Calculated properties

We ran HSE06 on Ca3Mg6Sb2PAs3 in P31m and found that its energy of mixing from CaMg2PAs and CaMg2SbAs in the P3m1 structure is 3.258 meV/atom. We ran PBEsol+D3(BJ) on Ca3Mg6SbP2As3 in P31m (remark: doubtful: it includes the strain energy of another functional's geometry) and found that its energy of mixing from CaMg2PAs and CaMg2SbAs in the P3m1 structure is 4.705 meV/atom.